Simulation summary

PBEsol ΔSCF on r2SCAN+rVV10 geometries run on adsorbate-free Mo(110), surface Mo atom (bonded to 2 H and 10 Mo; level with the adsorbate-free surface's top heavy atom; one of 2 alike) beside reacted H2 (split into 2 × H (on Mo)), θ = 0.89 nm⁻² (remark: other products may be lower) finished: core-level Mo 3d5/2 binding energy (from the Fermi level, calibrated to one measured line) = 227.80 eV, core-level Mo 3d5/2 binding-energy shift (relative to the substrate's own line) = -0.10 eV